Computed values

- the reaction cyclo[CH(SiCl)CHCHCHCH]* → cyclo[CH(Si)CHCHCHCH]* + Cl* on Mo/Si-terminated tetragonal MoSi2(110): rev-vdW-DF2 (remark: the saddle is mainly another motion than the bond's breaking) Cl-Si bond length in the transition state (breaking bond) 2.20 Å, ν_imag of the transition state (magnitude, slab frozen) 29 1/cm, q_ads(TS), net Bader charge -0.39 e, ZPE difference between transition state and initial state 0.00 eV